DFT results

According to r2SCAN, the point defect Cr_{Bi} in mullite-type Al4Bi2O9 (1 in 4) has a total magnetic moment per cell of 3 Bohr magnetons.

At the r2SCAN level, the point defect Ga_{Hg} in ordered Hg0.2Zn0.8S0.8Se0.2 [R3m, no. 160] (1 in 4) (remark: doubtful: the moment doesn't fit the electron count, so bands are partly filled on this k-mesh) shows a total magnetic moment per cell of 0.778 Bohr magnetons and a largest local magnetic moment (spin contribution) of 0.159 Bohr magnetons.

According to MS-B86bl, the point defect Pb_{Al} (site 2 of 3) in Al4Cu3La2Pt [C222, no. 21] (1 in 12) (remark: doubtful: it includes the strain energy of another functional's geometry) has an energy of substitution of 0.4 eV.

At the LDA level, the (11-20) surface plane of rh-In2O3 (11.0 Å film) (remark: doubtful: it includes the strain energy of another functional's geometry) shows a γ_surf of 1.6 J m⁻².

According to HSE06, the point defect Lu_{In} in rock-salt InSe (1 in 16) (remark: doubtful) has an energy of substitution of -3.1 eV.

At the r2SCAN+D3(BJ) level, ordered Hf0.25Zr0.75SSe [P3m1, no. 156] shows a lattice parameter a of 7.438 Å and a unit cell dimension c of 6.020 Å.

At the SevenNet-l3i5 (machine-learned potential) level, Ag5Au4In [C2/m, no. 12] shows a ΔEf of -0.1 eV/atom.

At the HSEsol level, Sc3Si [Pnma, no. 62] shows a density of states N(E) averaged over approximately EF ± 0.4 eV of 0.780 states/eV per atom.